Ge–Si bond cleavage in Ge(SiH₃)₂(OH)-SiH₃ (a cluster model of SiGe) by OH⁻ in aqueous solution, 3 further explicit waters, etchant at 1 mol/L, direct path with no adduct by ωB97M-V/SMD//B3LYP-D4 (remark: this method missed its lab check) -> Gibbs energy of the reactant complex relative to the separated reactants (25 °C) 10.6 kJ/mol, Gibbs energy of the intermediate relative to the separated reactants (with the bond broken and a new group on the center, 25 °C) 76.9 kJ/mol, Gibbs energy of the second transition state relative to the separated reactants (H transfer, 25 °C) 87.4 kJ/mol, Gibbs energy of the product complex relative to the separated reactants (25 °C) 4.3 kJ/mol
Si-N bond breaking by HF₂⁻ (aqueous, SiO_xN_y cluster model Si(OSiH₃)₃-NHSiH₃), 3 further explicit waters, etchant at 1 mol/L, associative path by ωB97M-V/C-PCM//B3LYP-D4 (remark: this method missed its lab check; ωB97M-V's Si-N barriers are far below those from measured etch rates) -> Gibbs energy barrier at 25 °C (largest rise from the reactants or any minimum reached first) 55.8 kJ/mol, log10 of the Eyring rate per bond in s⁻¹ (25 °C, 1 mol/L of etchant) 3.0
orthorhombic CaPdSn₂ (space group Cmcm, #63), r2SCAN structure, axes a < c < b by DFT (r2SCAN) -> product ρλ of resistivity and mean free path (constant mean free path, along a) 20.2 ×10⁻¹⁶ Ω m², product ρλ of resistivity and mean free path (constant mean free path, along b) 19.1 ×10⁻¹⁶ Ω m², product ρλ of resistivity and mean free path (constant mean free path, along c) 15.3 ×10⁻¹⁶ Ω m², product ρλ of resistivity and mean free path (constant mean free path, from the conductivity's mean over directions) 17.9 ×10⁻¹⁶ Ω m²
CF₄ on an amorphous Al₂O₃ film surface with [OH] = 7.2 nm⁻², coverage 0.90 per nm², intact by HSE06-D3//r2SCAN+rVV10 (remark: not checked against measurements; one small patch, and a learned potential made the glass; the surface is metastable, as it has a lower form; a bond of the surface opens) -> adsorption energy (negative if bound) -0.29 eV
trigonal LiNbO₃, tungsten at the lithium position by r2SCAN with HSE06 band edges (remark: an unsure finite-size correction; such peaks were too low in GaN) -> emission peak if radiative (hole capture at charge +4) 2.35 eV
gas-phase reaction MoO2Br2 + C6H5OH → MoO(OC6H5)(OH)Br2, second reactant: a molecular model of a phenolic hydroxyl; surface modeled: an oxidised carbon mask, or a resist by ωB97M-V//ωB97X-D3(BJ) -> Eckart tunneling factor at the highest transition state (100 °C) 4.4, Eckart tunneling factor at the highest transition state (200 °C) 2.3, Eckart tunneling factor at the highest transition state (300 °C) 1.7, Eckart tunneling factor at the highest transition state (400 °C) 1.5
halite-type GaN with gadolinium replacing 4.17% of the host cations, stress-free, one quasi-random Ga46Gd2N48 cell by r2SCAN+rVV10 -> effective coordination number of Ga 5.9, mean bond length of Ga 2.113 Å, effective coordination number of Gd 6.0, mean bond length of Gd 2.299 Å, effective coordination number of N 5.9, mean bond length of N 2.118 Å
initially bare Cu(111), after adsorbing 9.1 Br per nm², reaction Br(g) → Br(surface), 0.66 nm² cell by RPBE//r2SCAN+rVV10 (remark: r2SCAN+rVV10 missed its lab check; a rebuilt layer, which a real surface needn't reach) -> mean reaction energy (from zero up to this coverage) -1.91 eV
pristine anatase TiO₂(101), ordered monolayer of the amine C4H11N (R-NH2 → RNH2*, R = butyl), 5.17 molecules per nm², 2 per cell by BEEF-vdW on rev-vdW-DF2 geometries (remark: this kind of calculation missed its lab check; such changes were mostly too negative) -> change in work function on coating (the step in the vacuum level, with no band bending) -2.89 eV
amorphous In-Ga oxide (In:Ga = 3:1), In atom (neighbours O at 2.11, 2.14, 2.16 and 2.21 Å; nearest metal In at 2.90 Å; 2.14 Å from the defect) with the most spin in its sphere at an O vacancy holding one H (charge 0; as H on metal; the missing O was bonded to 2 In and 1 Ga; nearest metals In at 2.0 Å, In at 2.1 Å, In at 3.4 Å, In at 3.5 Å and In at 3.7 Å) by DFT (r2SCAN) (remark: not checked against measurements; a learned potential made the glass; this method's Ga and In couplings were 30 to 70% too small in two measured radicals; the isotropic part lacks core polarization; this form is never the stable one in HSE06) -> isotropic ¹¹⁵In hyperfine coupling 2528 MHz, principal ¹¹⁵In hyperfine value (smallest in size) 2459 MHz, principal ¹¹⁵In hyperfine value (middle in size) 2463 MHz, principal ¹¹⁵In hyperfine value (largest in size) 2663 MHz
one Mn atom on free-standing monolayer h-BN with a single B vacancy, at 6% biaxial tension, where it lands by r2SCAN+rVV10 (remark: this method missed its lab check) -> distance from the sheet's mid-plane 0.31 Å
interstitial H near the interface of amorphous Al2O3 on amorphous InGa3Zn2O8, 6.4 Å into the amorphous InGa3Zn2O8 from interface 1, bonded to 1 O at charge +1, bonded to 2 Zn at charge -1 by hybrid DFT (HSE06) (remark: one site in one model) -> net spin moment (charge state -1) 0.00 μB, length of the H atom's shortest bond, to Zn (charge state -1) 1.609 Å, intrinsic atomic orbital (IAO) charge of the H atom (charge state -1) -0.52 e